Simulation summary

At the HSE06 hybrid DFT level, Al1 Cu2 In1 O4 (space group #164) shows a computed lowest direct bandgap of 3.38 eV and a computed E$_{gap}$ with SO coupling of 2.11 eV.

According to HSE06 hybrid DFT, Si1 Te1 Y2 (space group #166) has a volume of 27 Å³ per atom.

According to HSE06, on the structure from r2SCAN, C2 Cl9 Gd5 (space group #14) has a high-frequency dielectric constant of 3.79.

At the r2SCAN+rVV10 level, Bi1 Hf2 (space group #12) shows a total magnetic moment per atom of 0.0 Bohr magnetons per atom.

At the r2SCAN, with independent particles level, B1 Co1 (space group #62) shows a thin-film extinction coefficient (k) at λ = 365 nm of 1.88 and a refractive index n of the film at 365 nm of 2.43.

According to r2SCAN, with independent particles, BaPt5Ge2 (space group Immm) has a thin-film extinction coefficient (k) at λ = 365 nm of 2.25 and a refractive index n of the film at 365 nm of 2.04.

At the AMSET without the carriers' screening of phonons (r2SCAN's bands fitted to HSE06's, with spin-orbit coupling) level, S3 Sn1 Sr1 (space group #62) shows a relative contribution of polar optical phonons to hole scattering in the pure crystal at 900 K of 98 %, a ratio of the maximum p-type power factor along the best axis to the worst-axis power factor at the same carrier concentration (AMSET, 900 K) of 11.1, a p-type PF_max (AMSET, best axis, 900 K) of 9.3 μW/(cm K²), an AMSET electrical conductivity at 900 K for a hole concentration of 10¹⁹ cm⁻³ of 4 S/cm and an AMSET-calculated mobility at 900 K for a hole concentration of 10¹⁹ cm⁻³ of 3 cm²/(V s).

At the r2SCAN+D3 level, Br1 I2 La1 (space group #63) shows an exfoliation energy (E$_{exf}$) of 13.2 meV Å⁻².